DFT results

Within DFT-r2SCAN, chromium incorporated on the silicon sublattice in 3C-CSi (net spin 1 μB at charge +1 and 2 μB at charge 0) (remark: such energies were too low in their lab check) is found to have a vertical luminescence energy for conduction-band electron capture, initial defect charge +1 of 1.35 eV and a vertical photoionization energy for hole emission from charge state +1 of 0.37 eV.
A missing oxygen atom neighboring strontium incorporated on the hafnium sublattice in monoclinic HfO₂ (on the O site with 3 Hf neighbours at a mean 2.08 Å, net spin 0 μB at charge +2 and 1 μB at charge +1, in a metastable form at charge +1) was studied in DFT-r2SCAN (remark: one charge is never the lowest (negative U); such energies were too low in their lab check), where its vertical luminescence energy for conduction-band electron capture, initial defect charge +2 equals 0.47 eV and its vertical photoionization energy for electron emission from charge state +1 equals 2.76 eV.
Within DFT-r2SCAN, C on N's site next to a vacancy of Al in wurtzite AlN in P63mc (net spin 0 μB at charge +2 and 1 μB at charge +1) (remark: it has rearranged away from the named sites; the same atoms are lower as another defect; one charge is never the lowest (negative U); an unsure charge correction; such energies were too low in their lab check) is found to have a vertical luminescence energy for conduction-band electron capture, initial defect charge +2 of 1.65 eV, a vertical photoionization energy for electron emission from charge state +1 of 3.84 eV, a vertical transition energy for radiative hole capture, initial charge state +1 of 1.06 eV and a vertical photoionization energy for hole emission from charge state +2 of 3.26 eV.